Calculated properties

| Compound | Space group | System | Functional | Remark | Result |
|---|---|---|---|---|---|
| diffusion of the pair of substitutional S and a vacancy on Al sites along the Σ11 (113)[1-10] symmetric tilt grain boundary in L12 Al3Sc | - | - | RPBE | not checked against measurements | ΔE_seg (reference: same defect in bulk Al3Sc, negative = segregation favored) -0.76 eV |
| zinc-blende GeSi | - | Ni(Si), an ordered alloy, charge -2, spin 1, about C3v symmetry, nucleus: Si with 4 Ge at 2.40 Å, 7.84 Å from the atom with the most spin, mean of 6 alike | DD-PBE0 on HSE06 geometries | the isotropic part lacks core polarization | isotropic ²⁹Si hyperfine parameter A_iso -4.33 MHz; ²⁹Si dipolar hyperfine coupling T (A∥ = a_iso + 2T) -0.76 MHz |
| N at an O vacancy near the interface of SiO2 with Si-strained Si0.75Ge0.25(001) | - | 0.3 Å deep in Si0.75Ge0.25, measured from interface 1 | HISS | one site in one model; a metastable level in HSE06; the same calculation in HSE06 missed its lab check | thermodynamic charge transition level ε(0/-1) referenced to the Si0.75Ge0.25 valence band maximum 0.28 eV |
| β-Si3N4(0001) terminated with 6.0 NH2 and 6.0 NH groups per nm² | - | reaction Ga-N-H* + BCl3 → Ga-N-BCl2* + HCl (next cycle's ligand exchange; following N-H* + GaMe3 → N-GaMe2* + CH4 and then N-GaMe2* + NH3 → N-GaMe(NH2)* + CH4 and then N-GaMe(NH2)* + NH3 → N-Ga(NH2)2* + CH4; the grafted Ga is bonded to one N and one NH2 of the surface), simulation cell of area 1.50 nm² | transition-state theory on HSE06-D3(BJ)//r²SCAN+rVV10 | r2SCAN+rVV10 missed its lab check on barriers; the products lie above the transition state | log10 k for the surface reaction of the adsorbed reactant (k in s⁻¹, 100 °C) 0.4; log10 k for the surface reaction of the adsorbed reactant (k in s⁻¹, 200 °C) 3.1; log10 k for the surface reaction of the adsorbed reactant (k in s⁻¹, 300 °C) 4.9; log10 k for the surface reaction of the adsorbed reactant (k in s⁻¹, 400 °C) 6.1 |
| Ta(C2O4)2(OH)2(H2O)⁻ (aq) | - | pentagonal bipyramidal, singlet, ligand bound by 4 carboxyl O; ligand, in any protonation state: oxalate | B3LYP-D4/C-PCM with 12 explicit outer waters | - | mean Ta–O_carboxyl distance 2.140 Å; mean Ta–OH bond distance 1.899 Å; average Ta–OH₂ bond length 2.211 Å; number of H-bonds donated to outer-shell waters 4; number of H-bonds accepted from outer-shell waters 7 |
| clean GaP (001) 2×4 mixed-dimer structure | - | reaction Sb(CH3)3(g) → Sb(CH3)2* + CH3* (dissociative adsorption; Sb(CH3)2 goes to the P atom and CH3 to the Ga atom) at the two atoms of one dimer (bare Ga and bare P), simulation cell of area 2.36 nm² | r²SCAN+rVV10 | charges from the smooth valence density | AIM charge of the reacting Ga atom in the transition structure 0.27 e; AIM charge of the reacting P atom in the transition structure -0.77 e; AIM charge of the reacting Sb atom in the transition structure 1.07 e; AIM charge of the reacting C atom in the transition structure -0.37 e |
| alpha-aluminum oxide | - | N(O)–Si(Al) pair, charge +1, spin 1/2, about C1 symmetry, nucleus: O with 1 Si at 1.77 Å and 3 Al at 1.91 to 2.09 Å, 2.7 Å from the atom with the most spin | PBEsol on HSE06 geometries | - | isotropic part of the ¹⁷O hyperfine tensor -2.26 MHz; ¹⁷O anisotropic HFCC A_aniso (A∥ = A_iso + 2A_aniso) -3.51 MHz; electric quadrupole interaction constant eQV_zz/h of O-17 -3.64 MHz; local spin population from Voronoi analysis 0.019 electrons |
| Zr at the (10-13)[1-210] symmetric tilt grain boundary in hcp Ru | - | most stable site, one solute atom per 0.67 nm² | r2SCAN | - | shortest Zr–Ru interatomic distance involving the solute 2.74 Å; Bader charge of the Zr solute 1.62 e; Voronoi atomic volume of segregated Zr 15.8 Å^3 |
| HCl-mediated Hf–O bond scission in the HfO2 model cluster HfF3-OHf(OH)3 in water | - | via initial addition of the incoming ligand to the metal, 1 M etchant as a preformed complex, 3 added explicit waters | PBE0-D3(BJ)/SMD//B3LYP-D4 | this method missed its lab check; the metal has fewer neighbors than in many solids, so may react far more easily than its film; the metal may hold too few waters; ωB97M-V's barriers on metals are below measured ones; forms with a further bridge, which can be much lower, were left out | activation free energy at 25 °C (largest rise from the reactants or any earlier minimum) 58.4 kJ mol⁻¹; lg(k/s⁻¹) per bond from Eyring theory at 25 °C and c(preassociated etchant) = 1 mol/L 2.6 |
| fluorinated anatase TiO2(101) with 5.2 terminal and 5.2 bridging F per nm², after replacement of 3.4 O per nm² by 2 F each | - | reaction O(surface) + F2(g) → 2 F(surface) + 1/2 O2(g), cell area 1.16 nm² | r²SCAN+rVV10 | not checked against measurements; a rebuilt layer, which a real surface needn't reach | average reaction energy from zero to this coverage -3.95 eV |
| NiSi2 (nickel disilicide) | #225 | Mn(i) | optB86b-vdW on r²SCAN geometries | not checked against measurements | heat of solution of Mn from bulk manganese 0.18 eV |
| P21/c monoclinic HfO2 with cation-site Al (3.12%) and anion-site H (1.56%) | - | 0 GPa, Hf31AlO63H quasirandom supercell, single configuration | r2SCAN | not checked against measurements | ΔE relative to the polar Pca2_1 phase -56.7 meV per formula unit |
| AlN(0001) carrying three F atoms per four outermost-layer Al atoms | - | etch step *AlF + HCl(g) → *AlF-Cl + H (on 1 N), where Cl is shared with Al (HCl splitting its H-Cl bond), at a site with one Al that starts bonded to F at 1.67, N at 1.91, N at 1.93 and N at 1.93 Å, 1.00 nm² cell | HSE06-D3(BJ)//r²SCAN+rVV10 | not checked against measurements; the polar slab has an unscreened field | reactant adsorption energy (negative if bound) -1.20 eV |
| wurtzite zinc(II) oxide | - | Mg(Zn)–V(O) pair, spin-polarized, total moment 1 μB at charge state +1 and 0 μB at charge state 0 | DD-r²SCAN | one charge is never the lowest (negative U); the pair isn't bound at some charges; from an extrapolated curve; such barriers missed their lab check, and real ones can be far lower | height of the crossing point above the initial-state minimum in the configuration coordinate diagram, electron capture at q = +1 0.01 eV |
| BAs (space group F-43m) doped with 5.7×10²⁰ cm⁻³ Ge occupying 1.56% of the B sublattice | - | periodic neutral impurities, r2SCAN lattice of the undoped host, spin-orbit coupling neglected | LAK on r²SCAN geometries | not checked against measurements | band velocity at the Fermi surface normalized to the undoped band's (corrected for the dopant array's band folding) 0.99; spectral weight retained by the unfolded band at E_F 71 %; contribution of germanium orbitals to the band on the Fermi surface (FS) 6.9 %; site-projected band weight at the Fermi surface (replaced atom, before doping) 0.7 % |
| gas-phase dissociative ionization e⁻ + NbCl4(NEtMe) → NbCl3(NEtMe) + Cl⁺ + 2 e⁻ | - | - | ωB97M-V//ωB97X-D3(BJ) | not checked against measurements | thermochemical threshold E_th(0 K) 15.92 eV |